Calculated properties

YbB2C2 in P4/mbm
functional: r²SCAN
remark: the magnetic order is undecided
maximum atomic magnetic moment μ_max: 0.32 Bohr magnetons
spontaneous magnetization: 0.08 T
absolute spin polarisation at the Fermi level: 91 %
energy by which FM order is favored over the best competing order: 0.0 meV per magnetic atom

1T-ZrS2 in P-3m1
functional: r2SCAN+rVV10
ρ_calc: 3.76 g cm⁻³
decomposition energy (negative if stable): -55 meV per atom
cohesive energy (E_coh): 5.82 eV/atom
experimental value: density = 3.82 g/cm³ (hexagonal, theoretical density), cohesive energy = 5.98 eV per atom (heats of formation)

UZr2C3 in Immm
functional: r²SCAN
ρ_ph(300 K) along the best-conducting direction (r2SCAN): 11.35 μΩ-cm
maximum-to-minimum directional resistivity ratio from the r²SCAN functional: 2.06
ρ_ph(77 K) from Ziman's formula with r2SCAN: 1.04 μΩ-cm
phonon-limited temperature coefficient of resistivity α (r2SCAN, 300 K): 0.463 % per K
τ_Drude (300 K, r2SCAN): 20.1 fs
unscreened plasma frequency ω_p from the r²SCAN functional: 3.95 eV

Li3MgAu2In2 in P-4m2
functional: r²SCAN
minimum plasma frequency over polarization directions: 7.01 eV
solar absorptance α_s (flat surface): 24 %
localised surface plasmon Q factor (−ε_1/ε_2) for 633 nm light: 3.61
reflectivity at 633 nm: 86 %
luminous transmittance in daylight (10 nm film): 72 %

tetragonal potassium azide
functional: r²SCAN
calculated E_g: 4.68 eV

SrCu2O2 in I41/amd
functional: r²SCAN
optical dielectric constant calculated with r2SCAN: 5.53

Ba3CdNb2O9 in P-3m1
functional: r²SCAN
high-frequency dielectric constant ε_∞: 4.62
lowest optical phonon frequency ω_opt(Γ): 69 cm-1
top of the phonon spectrum at Γ with the LO–TO correction applied: 817 cm-1
average polar-mode frequency ⟨ω⟩: 97 cm-1

niobium subnitride in P63/mmc
functional: r²SCAN
cell volume per atom: 13.6 Å^3/atom

RbLiO in P4/nmm
functional: r2SCAN, averaged at 300 K
⟨m_h*⟩: 3.33 m_0

BaSnP2S6 in P21
functional: r2SCAN+rVV10
ΔE_f: -0.91 eV/atom

rubidium fluoroborate in I41/amd
functional: r2SCAN+rVV10
ρ_calc: 2.93 g cm⁻³
decomposition energy (negative if stable): 50 meV per atom
cohesive energy (E_coh): 5.02 eV/atom

LiYZnN2 in P3m1
functional: r²SCAN
ΔE_f: -1.00 eV/atom

Li2IrSi3 in P63/mmc
functional: r²SCAN
ΔE_f: -0.51 eV/atom

FeCoP5S in C2/m
functional: HSE06
calculated E_g (direct): 0.36 eV

PbLuCuSe2S in Pnma
functional: r²SCAN
high-frequency dielectric constant ε_∞: 8.59
lowest optical phonon frequency ω_opt(Γ): 22 cm-1
top of the phonon spectrum at Γ with the LO–TO correction applied: 278 cm-1

cubic perovskite KCaH3
functional: r2SCAN+rVV10
ρ_calc: 1.57 g cm⁻³
cohesive energy (E_coh): 2.53 eV/atom

LiPbO(OH) in Pmn21
functional: rev-vdW-DF2
net magnetization: 0.00 μB/atom

CoSbTe in P213
functional: r²SCAN
ΔE_f: -0.14 eV/atom

Pt5InP in P4/mmm, wavelength: 633, thickness: 10
functional: r2SCAN, for the best-conducting or the mean polarisation
lowest plasmon excitation energy (polarization-averaged or polarized along the best-conducting direction): 17.41 eV

KBi in Pmma
functional: r2SCAN, for the best-conducting or the mean polarisation
remark: above a zero of ε1 at 0.66 eV that is too damped to count
lowest plasmon excitation energy (polarization-averaged or polarized along the best-conducting direction): 3.66 eV

Be2GeSe4 in I-4
functional: perturbation theory for the dielectric response (r2SCAN)
high-frequency relative permittivity used in polaron modelling: 7.03

Na2Nb4O11 in R3c
functional: r²SCAN
net magnetization: 0.00 μB/atom

BaHf2GeS6 in Pmc21
functional: r2SCAN, of the electrons alone, at long wavelengths
optical refractive index: 2.554
birefringence Δn: 0.447

Na2TaH5 in R-3m
functional: r²SCAN
cell volume per atom: 9.9 Å^3/atom

LiCaCl3 in R3c
functional: r2SCAN+rVV10
ρ_calc: 2.23 g cm⁻³
decomposition energy (negative if stable): 20 meV per atom
cohesive energy (E_coh): 4.07 eV/atom

calcite-type InBO3 in R-3c
functional: HSE06
net magnetization: 0.00 μB/atom

Zn3AlAsTe3 in R3m
functional: r2SCAN+rVV10
ρ_calc: 5.28 g cm⁻³
decomposition energy (negative if stable): 53 meV per atom
cohesive energy (E_coh): 2.92 eV/atom

MoCoB in Pnma, compare: mixture
functional: BEEF-vdW
BEEF-vdW formation energy: -0.410 eV/atom
σ(ΔE_f) over the BEEF-vdW ensemble: 0.092 eV/atom
ensemble error estimate for the energy with respect to the mixture of competing phases: 22 meV per atom
ensemble probability of stability against decomposition into its competing phases: 71 %

TiIrSi in Pnma
functional: r2SCAN, from the Fermi surface
⟨ħω_p⟩: 2.47 eV

Rb2Sn2O3 in R-3m
functional: r²SCAN
effective hole mass m_h* along the direction of largest mass: 0.37 m_0
energy separation to the next band at the valence band maximum: 2.28 eV
minimum energy separation to the next conduction band for states near the CBM: 0.00 eV
minimum splitting between the top two valence bands near the VBM: 2.18 eV
average effective mass of the heavier carrier: 0.47 m_0

dysprosium disulfide in P4/nmm
functional: r²SCAN
bulk modulus B: 100 GPa

Ba2SrHg2 in I4/mmm
functional: r2SCAN+rVV10
width of the hyperbolic energy window: 0.00 eV
CIELAB chroma C*_ab: 2
CIE 1976 lightness (L*): 81
a* (+ red, − green): -2
CIELAB yellow-blue coordinate b*: 0.00
minimum plasma frequency over polarization directions: 1.94 eV